Calculated properties

Q: What does DFT-r2SCAN give for a GeRhTa(010) slab in No. 62 (7.7 Å film)?
A: The calculated E_gap is 0.00 eV.